DFT results

crystal & method & metal–substrate distance [Å] \\
\hline
Au(001) on WO3(010) (monoclinic tungsten trioxide structure) & r²SCAN+rVV10 & 1.88 \\
interface between Pd (001) and TiO$_{2}$ (001) (anatase structure) & r²SCAN+rVV10 & 1.72 \\
interface between Cd (0001) and Al$_{2}$O$_{3}$ (01$\bar{1}$2) (corundum structure) & r²SCAN+rVV10 & 2.67 \\
interface between Ir (111) and CaWO$_{4}$ (001) (scheelite structure) & r²SCAN+rVV10 & 2.28 \\